Calculated properties

Crystal; Case; Method; Centre-to-ligand Sr–C distance [Å]
gaseous SrCp⁻; singlet, anion of: (cyclopentadienyl)strontium; ωB97X-D3(BJ); 2.843